Calculated properties

[r2SCAN on HSE06 geometries] wurtzite GaN [P6_3mc], beryllium-on-gallium substitution adjacent to a beryllium-on-gallium substitution, Q = -1, S = 1/2, point group ~Cs: integrated spin density summed over all Be sites = 0.00 electrons, integrated spin density summed over all Ga sites = -0.01 electrons, integrated spin density summed over all N sites = 1.01 electrons
[r2SCAN on HSE06 geometries] diamond (C), beryllium-vacancy complex, Q = -3, S = 1/2, point group ~Cs: integrated spin density summed over all Be sites = -0.01 electrons, integrated spin density summed over all C sites = 1.01 electrons